Calculated properties

Q: What does DFT (PBEsol) give for cubic MgMnIrPt (F$\bar{4}$3m) (remark: not the ground state)?
A: The magnetic moment is 1.02 μB/atom.

Q: What does WC give for rhombohedral MnPd$_7$ (R$\bar{3}$m)?
A: The magnetic moment is 0.00 μB/atom.

Task: estimate the r2SCAN meta-GGA result for rhombohedral Co$_3$Cu$_4$ (R3m).
Answer: magnetic moment 0.77 μB/atom

Task: estimate the r2SCAN meta-GGA result for tetragonal FeCuGa$_2$ (P4/mmm) (remark: doubtful: it relaxed to a cell whose proportions differ from the given one's by over 8%).
Answer: magnetic moment 0.60 μB/atom

Q: What does WC give for CsCl-type PuTe?
A: The magnetic moment is 2.97 μB/atom.

Q: What does DFT (PBEsol) give for orthorhombic Co$_2$Au$_3$In$_2$Bi (Pmm2)?
A: The magnetic moment is 0.37 μB/atom.

Q: What does rVV10 give for tetragonal CrFe$_5$Cu$_2$ (I4/mmm) (remark: doubtful)?
A: The magnetic moment is 0.81 μB/atom.

Q: What does r2SCAN+D3(BJ) give for trigonal HfTiVS$_6$ (P3m1) (on the lattice of HfTiVSe6)?
A: The magnetic moment is 0.11 μB/atom.

Task: estimate the HSE06 hybrid DFT result for tetragonal Zr$_2$FeGaC (P4/mmm) (remark: not the ground state).
Answer: magnetic moment 0.55 μB/atom

Task: estimate the DFT (PBEsol) result for MnAu2Ag6 (P-1) (+2% uniaxial strain along [100], other dimensions held).
Answer: magnetic moment 0.47 μB/atom

Q: What does r2SCAN meta-GGA give for NiFe2Se4 (C2/m) (-1.5% biaxial strain in the (001) plane)?
A: The magnetic moment is 0.64 μB/atom.

Q: What does WC give for L10 NiMn (P4/mmm) (on the lattice of RuMn)?
A: The magnetic moment is 0.00 μB/atom.

Task: estimate the DFT-LDA result for rhombohedral K$_2$MnGeF$_6$ (R$\bar{3}$) (spins up-up-down).
Answer: magnetic moment 0.17 μB/atom

Q: What does HSE06 hybrid DFT give for MnSeO4 (Cmcm) (-0.75% biaxial strain in the (001) plane)?
A: The magnetic moment is 0.83 μB/atom.

Q: What does DFT (PBEsol) give for cubic Mo$_4$MnGaSe$_8$ (F$\bar{4}$3m) (-2% biaxial strain in the (111) plane)?
A: The magnetic moment is 0.29 μB/atom.

Q: What does DFT (PBEsol) give for orthorhombic Fe$_3$CoPtNi$_7$ (Pmmm) (+1% biaxial strain in the (001) plane, other dimensions held)?
A: The magnetic moment is 1.27 μB/atom.

Task: estimate the HSE06 hybrid DFT result for hexagonal Fe$_4$ZnGaN$_2$ (P$\bar{6}$m2) (remark: doubtful: the cell isn't fully relaxed).
Answer: magnetic moment 1.84 μB/atom

Task: estimate the DFT (PBEsol) result for tetragonal FeCo$_9$Zn$_2$ (P4/mmm).
Answer: magnetic moment 1.32 μB/atom

Task: estimate the BEEF-vdW result for orthorhombic Sr$_2$NiTeO$_6$ (Immm) (spins parallel).
Answer: magnetic moment 0.20 μB/atom

Measurements on Co2FeGe (Fm-3m) find a saturation moment per atom of 1.48 μB (Heusler).
Q: What does DFT-LDA give for Heusler Co$_2$FeGe?
A: The magnetic moment is 1.25 μB/atom.

Task: estimate the HSE06 hybrid DFT result for tetragonal SrVNiAs$_2$ (I$\bar{4}$m2).
Answer: magnetic moment 0.22 μB/atom

Task: estimate the DFT (PBEsol) result for orthorhombic GdRu$_2$GeC (Cmcm).
Answer: magnetic moment 1.41 μB/atom

Task: estimate the r2SCAN meta-GGA result for Mn2Fe3Pt2Ni (Pmm2) (remark: not the ground state).
Answer: magnetic moment 2.34 μB/atom

Q: What does HSE06 hybrid DFT give for monoclinic FePS$_4$ (C2/m)?
A: The magnetic moment is 0.17 μB/atom.

Q: What does r2SCAN meta-GGA give for tetragonal Fe$_2$NiPt (P4/mmm)?
A: The magnetic moment is 1.78 μB/atom.

Q: What does rVV10 give for trigonal VW$_4$S$_6$Se$_4$ (P3m1)?
A: The magnetic moment is 0.04 μB/atom.

Q: What does optB88-vdW give for tetragonal CoPtNi$_2$Ag$_4$ (I4mm)?
A: The magnetic moment is 0.30 μB/atom.

Task: estimate the HSE06 hybrid DFT result for tetragonal MnAu$_5$Al (P4/mmm).
Answer: magnetic moment 0.00 μB/atom

Q: What does r2SCAN meta-GGA give for CaFeSi2 (Cmcm)?
A: The magnetic moment is 0.00 μB/atom.

Task: estimate the SCAN result for CoAl2 (I4/mmm) (on the lattice of RuAl2).
Answer: magnetic moment 0.33 μB/atom

Q: What does DFT-LDA give for Heusler-type Mn$_3$Si?
A: The magnetic moment is 0.34 μB/atom.

Q: What does HSE06 hybrid DFT give for MnIrNiAl (Pmmm) (remark: doubtful: it relaxed to a cell whose proportions differ from the given one's by over 8%)?
A: The magnetic moment is 1.25 μB/atom.